The reaction [C7H17NO2Si]H* + Hf(NMe2)4 → [C7H17NO2Si]Hf(NMe2)3* + HNMe2 (Hf(NMe2)4 = tetrakis(dimethylamido)hafnium) at a full inhibitor layer of (3-aminopropyl)triethoxysilane (bound by APTES + H* → SiC7H18NO2* + C2H6O; 1.7 per nm²) on amorphous HfO2 with 6.7 OH per nm² (1.19 nm² cell, gas at 10 Pa) was studied in transition-state theory on HSE06-D3(BJ)//r²SCAN+rVV10 (remark: not checked against measurements; one patch of a glass that a learned potential made; with estimated vibrations), where its lg(r_net / s⁻¹) per site, competing pathways excluded, T = 150 °C equals -1.5, its lg(r_net / s⁻¹) per site, competing pathways excluded, T = 250 °C equals -2.5 and its lg(r_net / s⁻¹) per site, competing pathways excluded, T = 350 °C equals -3.3.